Simulation summary

GGA-PBEsol gives the (11-20) surface plane of Co3FePd2 [#156] (t_film = 3.9 Å) an E_vac − EF of 4.7 eV.

HSE predicts that Zn on the Ga site in ordered LaIn0.5Ga0.5 [#123] (1 in every 8 substituted) has a ΔE_sub of 0.5 eV.

WC predicts that the (110) surface plane of AgAuZr2 [#123] (t_film = 6.5 Å) (remark: doubtful: it includes the strain energy of another functional's geometry) has an E_surf of 1.6 J/m².

vdW-DF-cx predicts that Ag2In2PdSc [#139] (remark: doubtful: it includes the strain energy of another functional's geometry) has an enthalpy of formation of -0.3 eV per atom.